Computed values

corundum (Al₂O₃), H interstitial defect complexed with a Ca atom occupying an Al lattice site, charge 0, C1 symmetry, local vibrational mode: the highest of 2, mainly a stretch of O-H
functional: RPBE at r2SCAN's lattice
wave number within the harmonic approximation: 3290 cm^-1

otherwise H-covered Si(110), band of the Si-H stretch of SiH bonded to three Si (one mode per cell) at the reacting site before the step SbH3(g) → SbH2* + H* (at two bonded surface atoms (bare Si and bare Si)), 1.3 nm² cell
functional: DFT (PBEsol)
wave number (harmonic): 2091 cm^-1

α-cristobalite SiO2(101) with 4.9 single silanols per nm², band of the O-H stretch of OH bonded to Si (2 modes per cell) at the reacting site before the step O-H* + HfCp(NMe2)3 → O-Hf(C5H5)(NMe2)2* + HNMe2, 1.6 nm² cell
functional: r2SCAN+rVV10
remark: such values missed their lab check in r2SCAN+rVV10
harmonic freq. (intensity-weighted avg.): 3773 cm^-1
anharmonic vibrational frequency in the Morse approximation: 3582 cm^-1
vibrational wavenumber in the harmonic approximation with hydrogen exchanged for deuterium: 2748 cm^-1

bare Ge(001) slab with the (2×1) reconstruction, band of the Si-Si stretch of SiH3 bonded to Si (one mode per cell) at the reacting site after the step Si2H6(g) → Si2H5* + H* (at neighbouring atoms of two dimers in one row (bare Ge and bare Ge)), 2.6 nm² cell
functional: rev-vdW-DF2
remark: the product may have lower forms
wave number (harmonic): 418 cm^-1

rutile GeO2 (space group P42/mnm), interstitial H, charge +1, Cs symmetry, local vibrational mode: the 3rd highest of 4, a bend or wag of H across its bond to O
functional: r2SCAN meta-GGA
wave number within the harmonic approximation: 954 cm^-1
harmonic wavenumber after ¹⁶O → ¹⁸O isotopic substitution of one oxygen atom 0.99 Å from the defect's hydrogen: 950 cm^-1

β-Si3N4(0001) with 6.0 NH2 and 6.0 NH per nm², band of the rock of NH2 bonded to Si (the 2nd highest in wavenumber of 3 such; one mode per cell) at the reacting site after the step N-H* + Hf(NMe2)4 → N-Hf(NMe2)3* + HNMe2, 1.5 nm² cell
functional: r2SCAN+rVV10
remark: such values missed their lab check in r2SCAN+rVV10; the product may have lower forms; less sure, as it couples to atoms that were held
wave number (harmonic): 857 cm^-1
vibrational wavenumber in the harmonic approximation with hydrogen exchanged for deuterium: 652 cm^-1

monoclinic HfO2 (space group P21/c), Al on Hf's site next to Si on Hf's site, charge -1, C1 symmetry, local vibrational mode: the 3rd highest of 3
functional: PBEsol at r2SCAN's lattice
remark: its lab check passed, but had no case like this; may lie within the host's longitudinal optical band
wave number within the harmonic approximation: 825 cm^-1

4H-SiC (space group P63mc), Ga on Si's site next to interstitial H, 4H polytype, charge 0, C1 symmetry, local vibrational mode: the highest of 3, mainly a stretch of C-H
functional: r2SCAN meta-GGA
remark: rough, as the stretch pulls hard on its neighbours
wave number within the harmonic approximation: 2958 cm^-1
harmonic frequency with the defect's H replaced by D: 2163 cm^-1
harmonic LVM frequency ω with ¹³C instead of ¹²C at one C neighbor 1.10 Å from the defect H atom: 2951 cm^-1

zincblende Si₀.₅Ge₀.₅, H interstitial defect complexed with a P atom occupying a Ge lattice site, an ordered alloy, charge 0, C3v symmetry, local vibrational mode: the 2nd highest of 4, a bend or wag of H across its bond to Si, 2-fold degenerate
functional: RPBE at r2SCAN's lattice
harmonic vibrational frequency (64-site supercell, single k-point): 745 cm^-1

bare Mo(110), gain peak (mostly the symmetric N-H stretch of NH2 bonded to two Mo) in the infrared difference spectrum (after less before, reacting groups only, field normal to the surface, 20 cm-1 line width) of the step NH3 → NH2* + H* (NH3 dissociates at a bond to H), 1.1 nm² cell
functional: r2SCAN+rVV10
remark: such values missed their lab check in r2SCAN+rVV10; the product may have lower forms
wave number (harmonic): 3415 cm^-1

GaN, interstitial N complexed with an Al atom occupying a Ga lattice site, charge -1, C1 symmetry, local vibrational mode: the highest of 8
functional: HSE06 at r2SCAN's lattice
wave number within the harmonic approximation: 1117 cm^-1

gaseous MoOF2, name: difluorooxomolybdenum
functional: ωB97X-D3(BJ)
harmonic wave number ν̃ of vibration 1 of 6 in order of increasing energy: 151 cm^-1
harmonic wave number ν̃ of vibration 2 of 6 in order of increasing energy: 168 cm^-1
harmonic wave number ν̃ of vibration 3 of 6 in order of increasing energy: 212 cm^-1
harmonic wave number ν̃ of vibration 4 of 6 in order of increasing energy: 658 cm^-1
harmonic wave number ν̃ of vibration 5 of 6 in order of increasing energy: 669 cm^-1
harmonic wave number ν̃ of vibration 6 of 6 in order of increasing energy: 1103 cm^-1

AlN, H interstitial defect complexed with an Al vacancy, charge -2, Cs symmetry, local vibrational mode: the 2nd highest of 3, a bend or wag of H across its bond to N
functional: RPBE at r2SCAN's lattice
wave number within the harmonic approximation: 988 cm^-1